Simulation summary

cubic Y2O3 (Ia-3), Ge on Y's site next to interstitial O, charge +1, on the Y site with 6 O at 2.25 to 2.33 Å, atom: Y with 7 O at 2.18 to 2.69 Å, 2.7 Å from the defect by r2SCAN ΔSCF (remark: such values missed their lab check, which had only other elements) → core-level Y 3d binding-energy shift (relative to the same site in the perfect crystal) 0.28 eV, core-level Y 3d binding-energy shift (relative to the mean over Y's sites in the perfect crystal) 0.25 eV, initial-state part of the Y 3d shift (relative to the same site in the perfect crystal) 0.28 eV, final-state (screening) part of the Y 3d shift (relative to the same site in the perfect crystal) 0.00 eV
monoclinic ZrO2, pair made of an Y-on-Zr substitution and a Ti-on-Zr substitution, charge -1, atom: Y with 7 O at 2.17 to 2.36 Å, part of the defect by PBEsol ΔSCF on r2SCAN geometries (remark: such values missed their lab check, which had only other elements) → core-level Y 3d binding-energy shift (relative to Y on Zr's site at charge -1) 0.19 eV